Computed values

At the transition-state theory on HSE06-D3(BJ)//r2SCAN+rVV10 level, the reaction C11H19O2* + H2 → Hthd + H* at a full inhibitor layer of 2,2,6,6-tetramethyl-3,5-heptanedione (enol) (bound by Hthd + NH2* → C11H19O2* + NH3; 1.7 per nm²) on amorphous Si$_{3}$N$_{4}$, surface groups: 4.3 NH$_{2}$/nm² + 4.3 NH/nm² (10 Pa gas pressure, 1.16 nm² cell) (remark: r2SCAN+rVV10 missed its lab check on layers' densities and losses; its edge-sharing tetrahedra may be unusually reactive; one patch of a glass that a learned potential made; the slab has a lower form) shows a k$_{B}$ T² d ln k$_{des}$/dT for the gaseous product at 250 °C of 0.74 eV and a common logarithm of k$_{des}$ in s⁻¹ for the volatile product at 250 °C of 11.2. According to transition-state theory on r2SCAN+rVV10, the reaction O-H* + Ru(EtCp)2 → O-Ru(EtCp)* + EtCpH (Ru(EtCp)2 = bis(ethylcyclopentadienyl)ruthenium) at a full inhibitor layer of trimethoxy(propyl)silane (bound by Si(nPr)(OMe)3 + H* → SiC5H13O2* + CH4O; 2.5 per nm²), less one molecule per cell, on a-HfO$_{2}$ with a surface OH coverage of 6.7 per nm² (10 Pa gas pressure, 1.19 nm² cell) (remark: not checked against measurements; a surface atom is drawn up, over an unknown barrier; one patch of a glass that a learned potential made; the separated products may be too high; with estimated vibrations) has a k$_{B}$ T² d ln k$_{des}$/dT for the gaseous product at 250 °C of 1.38 eV, a base-10 logarithm of the Arrhenius A factor for release of the gaseous product from the surface, in s⁻¹, at 250 °C of 18.7 and a common logarithm of k$_{des}$ in s⁻¹ for the volatile product at 250 °C of 5.4. At the transition-state theory on ωB97M-V//r2SCAN+rVV10 level, the reaction OH* + PhCOOH → C7H5O2* + H2O (PhCOOH = benzoic acid) on methylated amorphous SiO2 (a model of SiOCH), with 2.8 Si-CH3 and 1.4 OH per nm² (1.45 nm² cell, gas at 10 Pa) (remark: not checked against measurements; one patch of a glass that a learned potential made; the slab may have a lower form) shows a k$_{B}$ T² d ln k$_{des}$/dT for the gaseous product at 250 °C of 0.35 eV and a common logarithm of k$_{des}$ in s⁻¹ for the volatile product at 250 °C of 11.2.